Calculated properties

Formula & Symmetry & Case & Theory & Remark & Result & experimental value \\
\hline
Hf$_4$S$_2$Se$_5$Te & P3m1 & neutral sulfur monovacancy (site 1 of 2), supercell of 48 atoms & MS0 & - & electronic DOS in a window of about ±0.4 eV centered on the Fermi energy 0.231 states/eV per atom & - \\
rock-salt potassium bromide & - & sodium dopant on a potassium site, 1-in-16 replacement & HSE12 & - & theoretical largest energy gap near the Fermi level 5.892 eV; theoretical gap between the highest occupied and lowest unoccupied levels 5.892 eV & undoped KBr (Fm-3m): band gap = 7.4 eV \\
Pd$_8$Zn$_2$As & Immm & neutral palladium monovacancy (next to 8 Pd and 4 Zn), relative to the pure elements, supercell of 33 atoms & PET-MAD-S 1.6 (machine-learned potential) & - & defect formation enthalpy ΔH$_f$ 0.68 eV & - \\
Nb6FeSn2 & P31m & Sb substituting for Sn, 1 in 6 & HISS & - & electronic DOS in a window of about ±0.4 eV centered on the Fermi energy 0.426 states/eV per atom & - \\
Ir$_2$Co$_3$(110) & I4/mmm & thickness t = 5.6 Å & PET-OMat-S (machine-learned potential) & - & surface energy σ 2.66 J/m2 & - \\
Ti$_4$AuZn & P4/mmm & - & BLYP & - & theoretical bandgap energy 0.00 eV & - \\
SrRu$_2$O$_6$ & P$\bar{3}$1m & indium dopant on a ruthenium site, 16.7% In-doped & DFT (LDA) & doubtful: the moment doesn't fit the electron count, so bands are partly filled on this k-mesh & net magnetic moment of the simulation cell (spin only) 0.561 μB; maximum site-projected spin moment 0.226 μB & - \\
Cd$_4$Hg$_3$Te$_7$ & C2 & - & DFT-HSE06 & - & theoretical largest energy gap near the Fermi level 0.727 eV; theoretical gap between the highest occupied and lowest unoccupied levels 0.727 eV & - \\